DFT results

When orthorhombic HfNb<sub>3</sub>O<sub>8</sub> (Immm) (at p = 6 GPa) is calculated with PBE, the electronic density of states near the Fermi level (within about 0.4 eV) is 0.534 states/eV per atom.

We ran PBE on orthorhombic TiVCo<sub>2</sub>Si<sub>2</sub> (Pmn2<sub>1</sub>) and found that its electronic density of states near the Fermi level (within about 0.4 eV) is 0.807 states/eV per atom.

When trigonal Ti<sub>3</sub>Nb<sub>3</sub>Al<sub>2</sub>C<sub>4</sub> (P3m1) (uniaxially strained by +2% along [11-20], zero transverse strain) is calculated with PBE, the electronic density of states near the Fermi level (within about 0.4 eV) is 0.329 states/eV per atom.

We ran LDA on trigonal Nb<sub>6</sub>CN<sub>2</sub> (P-31m) (P-31m-type order, 67% pairs of dissimilar atoms) and found that its electronic density of states near the Fermi level (within about 0.4 eV) is 0.374 states/eV per atom.

When HfZrTi2Ir4Si4 (Pm) (+1.5% shear strain between [100] and [010]) is calculated with PBE, the electronic density of states near the Fermi level (within about 0.4 eV) is 0.602 states/eV per atom, the strain energy is 1.202 meV/atom and the shearing stress (τ) is 1.674 GPa.

We ran PBE on Au4In7Bi (Amm2) (+1.6% biaxial strain in the (100) plane) and found that its electronic density of states near the Fermi level (within about 0.4 eV) is 0.363 states/eV per atom and its average in-plane stress (tensile positive) is 1.207 GPa.

When monoclinic RuCo<sub>2</sub>NiSi<sub>8</sub> (P2/m) ((100)-plane biaxial strain: -2.4%) is calculated with PBE, the electronic density of states near the Fermi level (within about 0.4 eV) is 0.357 states/eV per atom, the strain energy is 11.17 meV/atom and the average in-plane stress (tensile positive) is -5.251 GPa.

When rhombohedral Pb<sub>7</sub>Ge<sub>3</sub>Sn<sub>4</sub> (R3m) (at p = 1.5 GPa) is calculated with LAK, the electronic density of states near the Fermi level (within about 0.4 eV) is 0.174 states/eV per atom.

When cubic palladium diselenide (PdSe<sub>2</sub>) (Pa-3) ((111)-plane biaxial strain: -1%) is calculated with PBE, the electronic density of states near the Fermi level (within about 0.4 eV) is 0.560 states/eV per atom, the strain energy is 1.364 meV/atom and the average in-plane stress (tensile positive) is -1.071 GPa.

When trigonal In<sub>3</sub>Al<sub>3</sub>N<sub>2</sub>Sb<sub>4</sub> (P3m1) is calculated with r2SCAN, the electronic density of states near the Fermi level (within about 0.4 eV) is 0.152 states/eV per atom.

We ran AM05 on tetragonal NiCo<sub>2</sub>CuAl<sub>2</sub> (P-4m2) and found that its electronic density of states near the Fermi level (within about 0.4 eV) is 1.276 states/eV per atom, its near-E<sub>F</sub> spin polarization is -11.65 % and its highest spin moment of any atom is 1.684 Bohr magnetons.

When Hf2Se3Te (P-3m1) is calculated with r2SCAN (remark: doubtful), the electronic density of states near the Fermi level (within about 0.4 eV) is 0.117 states/eV per atom.

When trigonal Ta<sub>2</sub>W<sub>2</sub>Se<sub>5</sub>Te<sub>3</sub> (P3m1) ((0001)-plane biaxial strain: -2.25%) is calculated with PBE+SOC (remark: doubtful: the average over energy may be far from the value at the Fermi level itself, and can even change the other way), the electronic density of states near the Fermi level (within about 0.4 eV) is 0.431 states/eV per atom.

When orthorhombic CoNiGeSi (Pmm2) ([100] axis strained uniaxially by -0.75%) is calculated with PBEsol, the electronic density of states near the Fermi level (within about 0.4 eV) is 0.437 states/eV per atom, the near-E<sub>F</sub> spin polarization is -24.22 %, the highest spin moment of any atom is 0.496 Bohr magnetons, the strain energy is 0.183 meV/atom and the uniaxial stress (tension positive) is -0.583 GPa.

We ran PBE+D3(BJ) on TaW2MoSe8 (P-6m2) and found that its electronic density of states near the Fermi level (within about 0.4 eV) is 0.202 states/eV per atom.

We ran PBE on trigonal Ta<sub>2</sub>W<sub>3</sub>MoN<sub>6</sub> (P3m1) ((11-20)-plane biaxial strain: +2%) and found that its electronic density of states near the Fermi level (within about 0.4 eV) is 0.632 states/eV per atom, its strain energy is 11.48 meV/atom and its average in-plane stress (tensile positive) is 7.927 GPa.

We ran PBEsol on rhombohedral Zr<sub>3</sub>Au<sub>4</sub> (R-3) and found that its electronic density of states near the Fermi level (within about 0.4 eV) is 0.920 states/eV per atom.

We ran SCAN on cubic Co<sub>3</sub>NiSi<sub>8</sub> (Pm-3m) and found that its electronic density of states near the Fermi level (within about 0.4 eV) is 0.275 states/eV per atom.

We ran PBEsol on tetragonal chromium mononitride (CrN) (I4/mmm) ((001)-plane biaxial strain: -2.4%) and found that its electronic density of states near the Fermi level (within about 0.4 eV) is 0.671 states/eV per atom and its highest spin moment of any atom is 1.932 Bohr magnetons. In the lab, unstrained CrN (phase not stated) shows an ordered moment of 2.36 μB (for Cr, 4.2 K, low-temperature distorted phase, neutron diffraction).

We ran rVV10 on Ge2SbInTe5 (P3m1) and found that its electronic density of states near the Fermi level (within about 0.4 eV) is 0.282 states/eV per atom.

We ran PBEsol on hexagonal TaVCN (P-6) (using the TaNbCN cell parameters) and found that its electronic density of states near the Fermi level (within about 0.4 eV) is 0.444 states/eV per atom.

We ran PBE on monoclinic In<sub>3</sub>Li<sub>5</sub>O<sub>4</sub> (C2/m) and found that its electronic density of states near the Fermi level (within about 0.4 eV) is 0.180 states/eV per atom.

We ran PBEsol on rutile-type tungsten(IV) oxide (remark: doubtful) and found that its electronic density of states near the Fermi level (within about 0.4 eV) is 0.242 states/eV per atom.

When bcc elemental antimony is calculated with PBEsol, the electronic density of states near the Fermi level (within about 0.4 eV) is 0.606 states/eV per atom and the total energy with respect to the I41/amd structure is 73.88 meV/atom.